Computed values

* Rb2SrZn2S4 [C2/m, no. 12]: HSE06 calculated E_g^dir 3.402 eV
* SrAs2Se3S [P1, no. 1], P1 atomic arrangement with 41% mixed pairs: PBEsol+D3(BJ) (remark: doubtful: it includes the strain energy of another functional's geometry) configurational energy relative to the ordered P1 structure containing 54% unlike pairs 8.081 meV per atom